Calculated properties

Formula; Symmetry; Case; Method; Remark; Energy of formation [eV per atom]
W-Fe-Ir compound WFeIr6; P4/mmm; -; vdW-DF-cx; doubtful: it includes the strain energy of another functional's geometry; -0.22
plutonium iron silicide (PuFe2Si2); I4/mmm; -; PBEsol; not the ground state; -0.61
BaRhO3; P63/mmc; -; r²SCAN; -; -1.90
Cd2HgSeTe2; Imm2; -; HSE06; -; -0.31
SrCuCl4; I4/mcm; -; SevenNet-0 (machine-learned potential); -; -1.52
W-Fe-Co-Al compound WFeCo4Al2; R-3m; -; LAK; doubtful: it includes the strain energy of another functional's geometry; -0.25
iron niobium sulfide (FeNb2S6); Cm; Cm ordered phase, 56% dissimilar pairs; HSE06+D3(BJ); doubtful: it includes the strain energy of another functional's geometry; -0.94
lutetium molybdenum oxide (LuMoO4); C2/c; -; PBEsol; -; -2.72
ordered Sc3Zn0.5Hg0.5N; R32; -; AM05; doubtful: it includes the strain energy of another functional's geometry; -1.26
La-Hf-Rh-Pb compound La2HfRh4Pb3; P-4m2; -; PET-MAD-S 1.6 (machine-learned potential); -; -0.57
TaPt3Se6Te2; P3m1; -; SOGGA; doubtful: it includes the strain energy of another functional's geometry; -0.42
Ir4MgZnHf2; I4/mmm; -; LDA; doubtful: it includes the strain energy of another functional's geometry; -0.70
silver indium sulfide (AgInS); Ima2; -; PBEsol+D3(BJ); doubtful: it includes the strain energy of another functional's geometry; -0.07
Ti-Nb-Mo compound TiNb2Mo3; Cmmm; -; PBEsol; -; -0.11
zirconium platinum nickel silicide (Zr2PtNiSi4); Pm; -; PET-OMat-S (machine-learned potential); -; -0.51
Nb-Ru compound Nb7Ru; I4/mmm; -; PET-OMat-S (machine-learned potential); -; -0.11
cesium technetium iodide (CsTcI6); R-3m; -; PBEsol; -; -0.56
B6NP4As; P3m1; -; TM; -; -0.19
Mo-Ga compound MoGa; Pm-3m; -; r2SCAN-L; -; 0.19
strontium iron zinc oxide (Sr2FeZnO6); Fm-3m; -; PBEsol; -; -1.93
Pb6S5Se; C2/m; -; mBEEF; doubtful: it includes the strain energy of another functional's geometry; -0.55
titanium silver boride (TiAgB); P-3m1; -; LDA; doubtful: it includes the strain energy of another functional's geometry; -0.52
Ta-Ti compound TaTi5; P6/mmm; -; RPA@r2SCAN; -; 0.05
La2Co2PbGe3Si2; Ima2; -; HSE06; doubtful: it includes the strain energy of another functional's geometry; -0.43
Ba-Cd-Al compound BaCd2Al; Cmcm; -; LDA; doubtful: it includes the strain energy of another functional's geometry; -0.27
V-Mo-Ni compound VMoNi4; Pmmn; -; r²SCAN; -; -0.14
molybdenum chromium nitride (Mo2CrN); P63/mmc; -; r²SCAN; doubtful: it includes the strain energy of another functional's geometry; 0.10
SbNi8CuSn2; P3m1; -; r²SCAN; -; -0.05
tungsten platinum sulfide (WPt3S8); C2/m; -; rVV10; -; -0.43
B5Al3N4As4; R3m; -; PBEsol; -; -0.24
SnSiO4; Cmmm; -; r²SCAN; -; -2.23
lithium lutetium hydride (LiLuH4); I41/a; -; HSE06; doubtful: it includes the strain energy of another functional's geometry; -0.53